Calculated properties

r2SCAN meta-GGA predicts that the (213) surface of DyPS4 (space group I41/acd) (ending in S (out of PS) over 2 S, S, 2 S, 2 Dy, P (out of PS) and P3S3, from the bulk band edges) (remark: 4f levels left out) has a CBM depth below vacuum of 4.16 eV. r2SCAN with HSE06 band edges predicts that N_Sn in β-NaFeO2-type magnesium tin nitride (chemical potentials set by the host's decomposition products) has a formation energy with the Fermi level at midgap of 6.51 eV.